First-principles data

InGaZnO4 (amorphous, low density, 5.53 g/cm³), O atom (bonded to 2 In and 1 Ga at 1.84 to 2.34 Å), defect-free, quenched sample 5
functional: DFT-r2SCAN
remark: such values missed their lab check; a learned potential made the glass
¹⁷O NMR quadrupolar coupling parameter C_Q: 5.93 MHz
quadrupole asymmetry parameter η: 0.16